DFT results

compound	case	functional	remark	k_B T² d ln k/dT for the reaction from the adsorbed state at 250 °C [eV]	log10 of the rate constant from the adsorbed state in s⁻¹ at 250 °C	log10(k_rev/s⁻¹) at 250 °C	log10 of the reaction probability at 250 °C
amorphous HfO2 surface with an OH density of 6.7 nm⁻²	reaction [C3H3N2]H* + Hf(NMe2)4 → [C3H3N2]Hf(NMe2)3* + HNMe2 (Hf(NMe2)4 = tetrakis(dimethylamido)hafnium) at a full inhibitor layer of imidazole (bound by imidazole + OH* → C3H3N2* + H2O; 3.3 per nm²), less one molecule per cell,, cell footprint 1.19 nm², gas pressure set to 10 Pa	transition-state theory on ωB97M-V//r2SCAN+rVV10	not checked against measurements; an unconfirmed saddle; one patch of a glass that a learned potential made; other bonds change too; with estimated vibrations	0.15	9.3	5.9	0.0